According to r2SCAN+U, Ba3NiO5 (space group I4/mcm, #140) has a calculated band gap of 0.00 eV.
According to r2SCAN, Hf2MnCo6 (space group Fmmm, #69) has a quadrupole coupling size (Mn) of 44.0 MHz and a highest NQR line (Mn) of 12.0 MHz.
According to r2SCAN, SrMg3SiN4 (space group I41/a, #88) has a gap slope with pressure of 52.5 meV/GPa, a calculated gap slope with log volume of -6.76 eV, a calculated least direct gap slope with log volume of -7.13 eV and a hydrostatic bulk modulus of 129 GPa.
At the r2SCAN level, SrTiSi3O9 (space group P-6c2, #188) shows a volume of 12.9 Å³/atom.
At the r2SCAN+rVV10 level, Cs2K2SI2 (space group I4/mmm, #139) shows a hole mass (in the ab plane) of 1.1 m_e.
According to r2SCAN, Sr2Rh7P6 (space group P-421m) has a states at the Fermi level per eV per atom of its element (Sr 4d) of 0.29, a states at the Fermi level per eV per atom of its element (Rh 4d) of 0.58 and a states at the Fermi level per eV per atom of its element (P 3p) of 0.28.
At the r2SCAN+rVV10 level, Rb3Y3TiSe8 (space group R-3m, #166) shows a volume of 30.7 Å³/atom.
According to r2SCAN, ErMo6Se8 (space group R-3) has an interband ε2 (3 eV) of 13 and an interband ε2 (5 eV) of 13.
At the r2SCAN level, LiTiCoSi (space group F-43m, #216) shows an electrons per atom (filled shells, Ti 3d) of 3.1, a band centre from the valence band top (filled shells, Ti 3d) of -1.58 eV, an electrons per atom (filled shells, Co 3d) of 8.0, a band centre from the valence band top (filled shells, Co 3d) of -1.55 eV, an electrons per atom (filled shells, Si 3p) of 3.5 and a band centre from the valence band top (filled shells, Si 3p) of -3.10 eV.
At the r2SCAN level, KAg2PSeS3 (space group Cm, #8) shows an elastic constant (C11) of 36.1 GPa, an elastic constant (C12) of 31.0 GPa, an elastic constant (C13) of 33.1 GPa, an elastic constant (C22) of 80.1 GPa, an elastic constant (C23) of 31.7 GPa and an elastic constant (C33) of 81.7 GPa.
According to r2SCAN+rVV10, Ca(OH)I·4H2O (space group P-1, #2) has an energy above hull of 0.0 meV/atom, a cohesive energy of 3.77 eV/atom, a density of 2.60 g/cm³ and a formation energy with spin-orbit coupling of -1.330 eV/atom.
According to r2SCAN, La2RuIrGe4 (space group Amm2, #38) has a reflectance (450 nm) of 39 %, a reflectance (550 nm) of 45 %, a reflectance (633 nm) of 50 % and a reflectance (650 nm) of 51 %.